Calculated properties

1. Si3H, Sb_Si (site 2 of 3) in a sheet, 1 of 24 replaced: DFT-PBEsol lattice constant a 3.883 Å, thickness between the outermost atoms 10.06 Å, mean dopant–neighbour distance over the 4 closest atoms 2.555 Å, relative change in area per atom 2.204 %
2. monoclinic Al6PAs5 (Pm), Mg_Al (site 5 of 6), 1 of 12 replaced: DFT-r2SCAN lattice constant a 6.904 Å, unit cell dimension b 4.022 Å, c-axis length 9.836 Å, mean dopant–neighbour distance over the 4 closest atoms 2.539 Å, atomic volume change ΔΩ/Ω0 1.406 %
3. K (Im-3m), Rb substituting for K, 1 in 32: DFT-PBE lattice constant a 5.289 Å, mean dopant–neighbour distance over the 8 closest atoms 4.635 Å, atomic volume change ΔΩ/Ω0 0.590 %
4. GaAlN2 (P4/mmm): DFT-PBEsol lattice constant a 2.928 Å, c-axis length 4.145 Å, ρ 5.826 g/cc, average nearest-neighbour interatomic distance 2.071 Å, separation of the closest pair of atoms 2.071 Å
5. hexagonal IrAg (P-6m2): DFT-PBE lattice constant a 2.751 Å, c-axis length 4.857 Å, ρ 15.65 g/cc, average nearest-neighbour interatomic distance 2.751 Å, average distance between Ir and its 12 nearest neighbours 2.827 Å
6. B1 AgCl, Mg_Ag, 6.25% Mg doping: DFT-r2SCAN lattice constant a 5.563 Å, mean dopant–neighbour distance over the 6 closest atoms 2.532 Å, atomic volume change ΔΩ/Ω0 1.171 %
7. trigonal HfSnSe3Te (P3m1): PBE+D3(BJ) lattice constant a 3.816 Å, c-axis length 12.42 Å
8. monoclinic In3Ga4AlN8 (Pm), C_N (site 4 of 8), 12.5% C doping: DFT-PBE lattice constant a 5.819 Å, unit cell dimension b 3.318 Å, c-axis length 11.00 Å, mean dopant–neighbour distance over the 4 closest atoms 2.095 Å, atomic volume change ΔΩ/Ω0 1.403 %
9. Mn2Co2N (Cmmm), O substituting for N, 1 in 5: DFT-PBEsol lattice constant a 5.676 Å, unit cell dimension b 6.376 Å, c-axis length 2.761 Å, mean dopant–neighbour distance over the 6 closest atoms 1.952 Å, atomic volume change ΔΩ/Ω0 0.794 %
10. β-NaS, Sb_S, biaxial ε∥ = +1% on (0001), doping level 1/16: DFT-PBEsol lattice constant a 4.500 Å, c-axis length 10.15 Å, mean nearest-neighbor distance dNN of the dopant site 2.507 Å, atomic volume change ΔΩ/Ω0 1.577 %
11. w-BN (P6_3mc), C_N, 1 of 18 replaced: DFT-PBEsol lattice constant a 2.547 Å, c-axis length 4.222 Å, mean dopant–neighbour distance over the 4 closest atoms 1.580 Å, atomic volume change ΔΩ/Ω0 0.799 %
12. LuAlO3 (R32): DFT-PBE lattice constant a 5.265 Å, c-axis length 13.91 Å, ρ 7.457 g/cc, average nearest-neighbour interatomic distance 2.007 Å, average distance between Al and its 6 nearest neighbours 1.989 Å; vs experiment: LuAlO3 (perovskite, Pnma): density = 8.34 g/cm³ (single crystal)
13. In2SeS (R3m): PBE+D3(BJ) lattice constant a 3.953 Å, c-axis length 24.45 Å
14. BaFe2PAs (I4mm), K substituting for Ba, 1 in 5: DFT-r2SCAN lattice constant a 3.829 Å, c-axis length 12.67 Å, mean dopant–neighbour distance over the 22 closest atoms 3.651 Å, atomic volume change ΔΩ/Ω0 -0.096 %
15. rhombohedral ordered InP0.75As0.25 (R3m), Sn_In (site 3 of 4), 1 of 16 replaced: DFT-PBEsol lattice constant a 4.213 Å, c-axis length 41.13 Å, mean dopant–neighbour distance over the 4 closest atoms 2.578 Å, atomic volume change ΔΩ/Ω0 1.019 %
16. trigonal Cd5HgS5Se (P3m1): DFT-PBEsol lattice constant a 4.165 Å, c-axis length 20.36 Å
17. CrZrN2 (P4/mmm): DFT-PBEsol lattice constant a 3.111 Å, c-axis length 4.354 Å, ρ 6.748 g/cc, average nearest-neighbour interatomic distance 2.177 Å, separation of the closest pair of atoms 2.177 Å
18. monoclinic ordered Mg0.875Zn0.125O (P2/m): DFT-PBEsol lattice constant a 5.165 Å, unit cell dimension b 2.984 Å, c-axis length 9.889 Å, lattice angle β of the conventional cell 100.0 degrees
19. monoclinic HfZr2VSe8 (C2/m): PBE+D3(BJ) lattice constant a 11.95 Å, unit cell dimension b 7.279 Å, c-axis length 6.284 Å, ρ 6.342 g/cc, average nearest-neighbour interatomic distance 2.594 Å, lattice angle β of the conventional cell 90.04 degrees
20. trigonal GaAl2Sb3 (P3m1): DFT-PBE lattice constant a 4.404 Å, c-axis length 10.78 Å
21. face-centered cubic Au, Ag_Au, 1 of 27 replaced: DFT-PBEsol lattice constant a 4.102 Å, mean dopant–neighbour distance over the 12 closest atoms 2.891 Å, atomic volume change ΔΩ/Ω0 -0.154 %
22. trigonal PtSSe (P3m1): PBE+D3(BJ) lattice constant a 3.640 Å, c-axis length 10.31 Å
23. monoclinic PtNi2 (P2_1/m): DFT-PBE lattice constant a 4.470 Å, unit cell dimension b 2.672 Å, c-axis length 6.368 Å, ρ 13.64 g/cc, average nearest-neighbour interatomic distance 2.542 Å, lattice angle β of the conventional cell 90.29 degrees
24. trigonal Cd2ZnS3 (P3m1), In_Zn (site 1 of 2), 1 of 6 replaced: DFT-PBE lattice constant a 4.114 Å, c-axis length 20.16 Å, mean dopant–neighbour distance over the 4 closest atoms 2.677 Å, atomic volume change ΔΩ/Ω0 2.207 %